Simulation summary

Within r2SCAN+rVV10, the reaction Si-O + H2 → Si-H + H-O of one molecule with one Si-O bond in Hf2Si2O5N2 glass (at one 1.63 Å bond picked for a low product, with the attacked Si bonded to 1 O and 3 N, and the leaving O to 1 Si and 2 Hf at angles of 123° and 126° to the bond, with the molecule beside it, before it reacts) (remark: a learned potential made the glass) is found to have a distance of the departing oxygen atom from the attacked silicon atom of 1.63 angstrom, an interatomic distance from the attacked Si center to the attacking H of the reacting molecule of 3.87 angstrom, a distance between the attacking H of the molecule and the transferred H of 0.76 angstrom and a distance d(O–H) between the leaving and transferred atoms of 2.83 angstrom.